## diamond cubic Si (Fd-3m), interstitial vanadium (V, which isn't a vacancy), charge +2, spin 3/2, about Td symmetry, nucleus: Si with 4 Si at 2.36 to 2.42 Å and 1 V at 2.76 Å, 2.76 Å from the atom with the most spin, mean of 6 alike
r2SCAN on HSE06 geometries results
remark: the isotropic part lacks core polarization
isotropic ²⁹Si hyperfine coupling a: -2.17 MHz
axial ²⁹Si hyperfine coupling b (A∥ = a + 2b): -3.40 MHz